Calculated properties

Compound	Symmetry	Case	Functional	Remark	Result
Hf4GeC2S	P-6m2	neutral Hf vacancy (site 2 of 2), 32-atom cell	DFT-PBEsol	-	DOS within ~0.4 eV of E_F 0.277 states/eV per atom
CrSnO2	R-3m	neutral Sn vacancy, 28-atom cell	DFT-HSE06	-	DOS within ~0.4 eV of E_F 0.080 states/eV per atom; near-E_F spin polarization 4.72 %; net spin magnetisation per cell 20.9 μB; maximum local spin moment 2.668 μB
cubic TiNbMo₂	F4̄3m, cubic	neutral titanium-on-molybdenum antisite (next to 4 Mo and 4 Ti), supercell size: 32 atoms	DFT-r2SCAN	-	DOS within ~0.4 eV of E_F 1.142 states/eV per atom
rhombohedral TiTaC₂	R3̄m, rhombohedral	molybdenum dopant on a titanium site (site 2 of 3), 8.33% Mo-doped	r2SCAN+SOC	-	DOS within ~0.4 eV of E_F 0.284 states/eV per atom
cubic VCo	Pm3̄m, cubic	-	HSEsol	-	DOS within ~0.4 eV of E_F 0.285 states/eV per atom; near-E_F spin polarization 61.80 %; maximum local spin moment 1.809 μB
trigonal Sr₆PdZn	P3̄1c, trigonal	silver dopant on a palladium site, substituted fraction x = 1/4	HISS	-	DOS within ~0.4 eV of E_F 0.784 states/eV per atom
rhombohedral Hf₂IrGa₃	R3̄m, rhombohedral	-	DFT-HSE06	-	DOS within ~0.4 eV of E_F 0.407 states/eV per atom
trigonal WMo₂CrN₄	P3m1, trigonal	-	AM05	doubtful: the average over energy may be far from the value at the Fermi level itself, and can even change the other way	DOS within ~0.4 eV of E_F 0.507 states/eV per atom
Zr2PtNi	Pmn21	-	optB86b-vdW	-	DOS within ~0.4 eV of E_F 0.837 states/eV per atom
Si4GeSn3	Pmm2	-	DFT (LDA)	-	DOS within ~0.4 eV of E_F 0.093 states/eV per atom
trigonal Mo₃SnS₆Se₂	P3m1, trigonal	neutral selenium-on-molybdenum antisite (site 1 of 3), supercell size: 36 atoms	SG4	-	DOS within ~0.4 eV of E_F 0.139 states/eV per atom
Ta4CuGa	P4/mcc	neutral Ta-on-Cu antisite, 24-atom cell	DFT-r2SCAN	-	DOS within ~0.4 eV of E_F 0.629 states/eV per atom
A15 Cr₃Pt	-	-	DFT (LDA)	-	DOS within ~0.4 eV of E_F 1.364 states/eV per atom
USb	Pm-3m	Bi substituting for Sb, 1 in 16	DFT (LDA)	-	DOS within ~0.4 eV of E_F 2.819 states/eV per atom; near-E_F spin polarization 70.73 %; net spin magnetisation per cell 41.14 μB; maximum local spin moment 2.182 μB
hexagonal TaW₄N₅	P6̄m2, hexagonal	neutral nitrogen vacancy (site 3 of 3), supercell size: 40 atoms	DFT-r2SCAN	-	DOS within ~0.4 eV of E_F 0.396 states/eV per atom
Sn2Si5C	Pm	Al substituting for C, 1 in 4	TM	-	DOS within ~0.4 eV of E_F 0.188 states/eV per atom